Cs₅AuBr₄(001) [I4/mmm, tetragonal], thickness t = 18.0 Å; HSE12; computed lowest direct bandgap 3.464 eV
Pb₂SnSSe₂(112̄0) [P3̄m1, trigonal], thickness t = 4.2 Å; HSE; computed lowest direct bandgap 2.037 eV
Ga₆SbAs₅(101̄0) [P31m, trigonal], thickness t = 6.1 Å; GGA-PBEsol; computed lowest direct bandgap 1.089 eV
IrSnSe(100) [P2₁/c, monoclinic], thickness t = 11.8 Å; HSE; computed lowest direct bandgap 0.769 eV